{"compound": "near-interfacial V_N (H added) in Si₃N₄/Si(001)", "system": "0.3 Å into the amorphous Si3N4 from interface 1", "method": "r²SCAN", "remark": "one site in one model; shallow levels aren't counted; the passivant doesn't stay bonded at the defect; the defect moves or rebonds away from this site; includes a wider rearrangement of the stack; its depth differs with its charge", "q(E_F = E_VBM), Si [e]": 2, "equilibrium charge state at E_F = E_C in Si [e]": 0.00}
{"compound": "a regular Si-Si bond with added N near the interface of SiO2 on Si(001)", "system": "0.2 Å into the amorphous SiO2 from interface 2", "method": "HSE", "remark": "one site in one model; shallow levels aren't counted; the defect moves or rebonds away from this site; its rebonding leaves an atom further out short of a bond", "q(E_F = E_VBM), Si [e]": 1, "equilibrium charge state at E_F = E_C in Si [e]": -1}
{"compound": "near-interfacial V_O (H added) in Si₄O₅N₂/Si(001)", "system": "1.5 Å into the amorphous Si4O5N2 from interface 1", "method": "HSE", "remark": "one site in one model; shallow levels aren't counted; the passivant doesn't stay bonded at the defect", "q(E_F = E_VBM), Si [e]": 1, "equilibrium charge state at E_F = E_C in Si [e]": -1}
{"compound": "H_i near the interfaces of HfO₂ with a SiO₂ interlayer on Si(001)", "system": "2.8 Å into the amorphous SiO2 from interface 3, the second interface of SiO2 with HfO2, bonded to 1 O at charge +1, bonded to 1 Hf at charge -1", "method": "HISS", "remark": "one site in one model; shallow levels aren't counted", "q(E_F = E_VBM), Si [e]": 1, "equilibrium charge state at E_F = E_C in Si [e]": -1}
{"compound": "H_i near the interfaces of Hf₀.₅Zr₀.₅O₂ with a SiO₂ interlayer on Si(001)", "system": "0.7 Å into the amorphous SiO2 from interface 2, the first interface of SiO2 with Hf0.5Zr0.5O2, bonded to 1 O at charge +1, bonded to 1 Hf at charge -1", "method": "HISS", "remark": "one site in one model; shallow levels aren't counted; its depth differs with its charge", "q(E_F = E_VBM), Si [e]": 1, "equilibrium charge state at E_F = E_C in Si [e]": -1}